DFT results

Q: What does transition-state theory on optB88-vdW//r2SCAN+rVV10 (no better than guessing on published processes) give for the initial uptake of RuO4 after the inhibitor 1,2,4-triazole (100 Pa; a layer with a one-molecule gap in each cell wherever it stays) on Ru(0001) (bare) versus SiOCH, represented by methylated amorphous SiO2 with 2.8 Si–CH3 and 1.4 OH per nm² (gas-phase precursor at a pressure of 10 Pa) (remark: r2SCAN+rVV10 missed its lab check on sticking probabilities; first steps on ideal surfaces, not a film's selectivity; one patch of a glass that a learned potential made; the slab may have a lower form; this approach missed its lab check on selectivity; uptake on Ru(0001) may be too high; uptake on SiOCH may be too low)?
A: The log10 of the uptake rate on Ru(0001) over that on SiOCH (150 °C) is 12.0, the log10 of the uptake rate on Ru(0001) over that on SiOCH (250 °C) is 10.5 and the log10 of the uptake rate on Ru(0001) over that on SiOCH (350 °C) is 9.5.